Simulation summary

PBE+U run on gamma-HMnO2 (P21/c), at 4 GPa finished: calculated lowest direct bandgap = 1.688 eV